Calculated properties

Within r2SCAN+U, V6O7F5 in Pm is found to have a nearest neighbours (V–O) of 1.84 Å and a nearest neighbours (V–F) of 2.01 Å. Within r2SCAN, AcCoN3 in C2/m is found to have a nearest neighbours (N–N) of 1.18 Å, a nearest neighbours (Co–N) of 1.66 Å and a nearest neighbours (Ac–N) of 2.54 Å. Ba2Au4InBi3 in P-4m2 was studied in r2SCAN+rVV10, where its nearest neighbours (Au–Bi) equals 2.79 Å, its nearest neighbours (Au–In) equals 2.85 Å and its nearest neighbours (Ba–Au) equals 3.66 Å. Within r2SCAN+rVV10, MgCdTeSe in I2_12_12_1 is found to have a nearest neighbours (Mg–Se) of 2.58 Å, a nearest neighbours (Cd–Se) of 2.69 Å and a nearest neighbours (Mg–Te) of 2.76 Å. BaAlSi4O3N5 in Cmc2_1 was studied in r2SCAN, where its nearest neighbours (Si–O) equals 1.61 Å, its nearest neighbours (Si–N) equals 1.64 Å, its nearest neighbours (Al–O) equals 1.75 Å and its nearest neighbours (Ba–O) equals 2.86 Å. HfNb6Mo2 in C2/m was studied in r2SCAN, where its nearest neighbours (Nb–Mo) equals 2.71 Å and its nearest neighbours (Hf–Mo) equals 2.88 Å. Within r2SCAN+rVV10, RbNaLiBr3 in C2/m is found to have a nearest neighbours (Li–Br) of 2.46 Å, a nearest neighbours (Na–Br) of 2.91 Å and a nearest neighbours (Rb–Br) of 3.35 Å. Within r2SCAN, KRaY(BO3)2 in R3m is found to have a nearest neighbours (B–O) of 1.38 Å, a nearest neighbours (Y–O) of 2.25 Å, a nearest neighbours (K–O) of 2.80 Å and a nearest neighbours (Ra–O) of 2.89 Å. La3AlSi2 in Pnma was studied in r2SCAN, where its nearest neighbours (Al–Si) equals 2.52 Å, its nearest neighbours (La–Al) equals 3.14 Å and its nearest neighbours (La–Si) equals 3.14 Å. CsCaAlTe3 in Cmcm was studied in r2SCAN+rVV10, where its nearest neighbours (Al–Te) equals 2.58 Å, its nearest neighbours (Ca–Te) equals 3.14 Å and its nearest neighbours (Cs–Te) equals 3.85 Å. SrCa2Ag9 in R-3m was studied in r2SCAN, where its nearest neighbours (Ag–Ag) equals 2.82 Å, its nearest neighbours (Ca–Ag) equals 3.28 Å and its nearest neighbours (Sr–Ag) equals 3.30 Å. Ba3CuAu2 in Pnma was studied in r2SCAN, where its nearest neighbours (Cu–Au) equals 2.70 Å and its nearest neighbours (Ba–Cu) equals 3.26 Å. Within r2SCAN, Au7Zn2 in P-3m1 is found to have a nearest neighbours (Au–Zn) of 2.66 Å and a nearest neighbours (Au–Au) of 2.77 Å. Au3O2(CO3)2 in P2_1/c was studied in r2SCAN, where its nearest neighbours (C–O) equals 1.27 Å and its nearest neighbours (Au–O) equals 2.01 Å. Within r2SCAN+U, BaCuAs2O7 in P2_1/c is found to have a nearest neighbours (As–O) of 1.65 Å, a nearest neighbours (Cu–O) of 1.93 Å and a nearest neighbours (Ba–O) of 2.64 Å. Sc2Pt4GeSi in Amm2 was studied in r2SCAN, where its nearest neighbours (Pt–Si) equals 2.44 Å, its nearest neighbours (Pt–Ge) equals 2.49 Å, its nearest neighbours (Sc–Ge) equals 2.80 Å and its nearest neighbours (Sc–Si) equals 2.80 Å.